Simulation summary

Crystal & Space group & Method & Volume [Å³ per atom] \\
\hline
Cs2PbSn2Te4 & No. 12 & SevenNet-l3i5 (machine-learned potential) & 41.9 \\